{"compound": "bare GaN(10-10)", "system": "ordered monolayer of the phosphonic acid C2H7O3P (R-PO(OH)2 → RPO3H* + H*, R = ethyl, H* on a surface anion), 3.04 molecules per nm², 1 per cell", "method": "BEEF-vdW on rev-vdW-DF2 geometries", "remark": "this kind of calculation missed its lab check; such changes were mostly too negative; protons moved, so the layer isn't quite the equation's product", "vacuum level shift ΔE_vac on coating, excluding band bending [eV]": 0.52}
{"compound": "formation of N(CH3)2* and NH2* from (CH3)2NNH2* on molybdenum (110) precovered with NH at an areal density of 10.7 × 10¹⁴ cm⁻²", "system": "surface cell area 1.12 nm²", "method": "harmonic transition-state theory on RPBE//rev-vdW-DF2", "remark": "any barrier to entering the layer is left out; may be too fast, as any rise to the separated fragments isn't counted; further bonds break past the saddle", "log₁₀ of the reaction probability per gas-surface collision at 300 °C, without blocking by the layer": -14.0}